formula, space group, system, theory, work function [eV]
hexagonal W-Rh compound WRh5, "P-62m, #189", "(10-10) slab, 12.2 Å thin film", r2SCAN+D3(BJ)-ATM+SOC, 4.40